Simulation summary

## amorphous SiO2 with 4.1 OH per nm², etch step (*O)3SiF + HF(g) + H2O(g) → (*O)2SiF2 + *OH + H2O(g) (HF breaking the Si-O back bond, with H2O as the proton's relay), at a site where one Si atom starts bonded to F at 1.58, O at 1.60, O at 1.61, O at 1.63 Å, 1.45 nm² cell
r2SCAN+rVV10 results
remark: one patch of a glass that a learned potential made; one site of one small amorphous model; the reference surface relaxed to a lower form; the surface is metastable, as it has a lower form
transition-state Bader charge of the reacting Si atom: 3.37 e
transition-state Bader charge of the reacting F atom: -0.84 e

## aqueous oxidation of the Si-H bond of SiH-H on an edge of a ten-atom cage cut from silicon and capped with H, as on a (100) face (a cluster model of silicon) by HO2⁻, 3 further explicit waters, etchant at 1 mol/L, multistep oxidation
ωB97M-V/SMD//B3LYP-D4 results
remark: this method missed its lab check; probably too high, as this functional overestimates saddles with a long O-O bond
free energy of the second transition state (H–O bond forming, Si–H and O–O bonds breaking, hydrogen transfer) with respect to the isolated reactants at 25 °C: 77.1 kJ mol⁻¹